Q: What does r2SCAN+rVV10 give for trigonal Gd₂GeI₂ (space group #164)?
A: The mh (∥ ab) is 0.90 m₀ and the m*h,∥c is 12 m₀.

Task: estimate the r2SCAN+U result for orthorhombic V₅O₆(BO₃) (space group #36).
Answer: hole effective mass along b 10 m₀, effective mass of holes in the a direction 15 m₀ and m*h,∥c 15 m₀

Q: What does r2SCAN+rVV10 give for monoclinic C₁₄H₈AgN₅ (space group #15)?
A: The effective mass of holes in the a direction is 2.8 m₀ and the hole effective mass perpendicular to the ab plane is 17 m₀.

Task: estimate the r2SCAN+rVV10 result for tetragonal Rb₂MgCl₄ (space group #139).
Answer: mh (∥ ab) 5.5 m₀ and m*h,∥c 3.4 m₀

Q: What does r2SCAN+rVV10 give for monoclinic LaSb₃Te₆ (space group #11)?
A: The hole band mass in a direction inclined at 5° to [001] is 0.39 m₀, the hole effective mass along b is 0.86 m₀ and the hole effective mass at 5° from the normal to the bc plane is 2.8 m₀.

Q: What does r2SCAN+U give for monoclinic Tl₂Co(SeO₄)₂·6H₂O (space group #14)?
A: The mh* (5° from c*) is 44 m₀.

Q: What does r2SCAN give for Re2P5 (space group P-1)?
A: The hole mass mh at 28 degrees from [111̄] is 0.64 m₀, the hole mass mh at 20 degrees from [011] is 0.90 m₀ and the hole mass mh at 16 degrees from [11̄1] is 1.5 m₀.

Task: estimate the r2SCAN result for davanite (K₂TiSi₆O₁₅).
Answer: hole mass mh at 12 degrees from [111] 2.7 m₀, hole mass mh at 7 degrees from [11̄1] 5.0 m₀ and hole mass mh at 17 degrees from [101̄] 39 m₀